First-principles data

According to PBEsol, a neutral interstitial hydrogen atom (H_i) in NiAuIn4 (space group #123) (24-atom cell, from the pure elements) has a ΔEf of 0.22 eV.

According to PBEsol, a neutral hafnium-site vacancy (VHf) in ordered HfSn0.5Ge0.5O4 (space group #12) (36-atom cell, from the pure elements) has a ΔEf of 16.80 eV.

According to r2SCAN, a neutral magnesium-site vacancy (VMg) (next to 1 Hf, 5 Mg and 8 Ni) in Mg3HfNi4 (space group #123) (32-atom cell, from the pure elements) has a ΔEf of 2.34 eV.

According to LAK, a neutral Se vacancy in NbBSe (space group R-3m) (24-atom cell, from the pure elements) (remark: doubtful: it includes the strain energy of another functional's geometry) has a ΔEf of 1.81 eV.

At the MACE-MPA-0 (machine-learned potential) level, a neutral I interstitial in Cs4ClI3 (space group Cmmm) (32-atom cell, from the pure elements) (remark: doubtful: the cell, or its vacuum, may be too small for this result) shows a ΔEf of -0.24 eV.

At the MACE-MPA-0 (machine-learned potential) level, a neutral scandium-site vacancy (VSc) (next to 3 As and 3 Sb) in Sc6Sb2As3Te (space group #12) (36-atom cell, from the pure elements) shows a ΔEf of 3.25 eV.

According to r2SCAN, a neutral strontium self-interstitial (Sr_i) in ordered Sr0.5Ca0.5TiN2 (space group #99) (32-atom cell, from the pure elements) has a ΔEf of 4.32 eV.

According to HSE06, a neutral boron-site vacancy (VB) in ordered Nb2In0.5Ga0.5B (space group #187) (32-atom cell, from the pure elements) (remark: doubtful: it includes the strain energy of another functional's geometry) has a ΔEf of 3.57 eV.

According to PBEsol, a neutral zinc-site vacancy (VZn) (next to 2 S and 2 Se) in ordered Cd0.25Zn0.75S0.75Se0.25 (space group #28) (32-atom cell, from the pure elements) has a ΔEf of 3.60 eV.

According to HSE06, a neutral sulfur-site vacancy (VS) (site 5 of 5) in MgZn5S5Se (space group #6) (24-atom cell, from the pure elements) has a ΔEf of 4.03 eV.

According to PBEsol, a neutral Bi interstitial in La5As4Bi (space group I4/mmm) (30-atom cell, from the pure elements) has a ΔEf of 2.69 eV.

According to optB88-vdW, a neutral niobium-site vacancy (VNb) in Zr3Nb2Ge3 (space group #193) (32-atom cell, from the pure elements) (remark: doubtful: it includes the strain energy of another functional's geometry) has a ΔEf of 1.66 eV.

According to PBEsol, a neutral tin-site vacancy (VSn) (4-fold site) in ordered LaIr2Sn1.5Ge0.5 (space group #115) (30-atom cell, from the pure elements) has a ΔEf of 0.63 eV.

According to MACE-MPA-0 (machine-learned potential), a neutral Te interstitial in MgCd4Zn2Te7 (space group Imm2) (28-atom cell, from the pure elements) has a ΔEf of 1.65 eV.

At the PET-MAD-S 1.6 (machine-learned potential) level, a neutral silicon-site vacancy (VSi) (site 2 of 2) in ordered Ti5Ge1.5Si1.5 (space group #38) (32-atom cell, from the pure elements) shows a ΔEf of 3.60 eV.

According to HSE06, a neutral tantalum-site vacancy (VTa) in Ta6GaSb (space group #200) (32-atom cell, from the pure elements) (remark: doubtful: it includes the strain energy of another functional's geometry) has a ΔEf of 2.25 eV.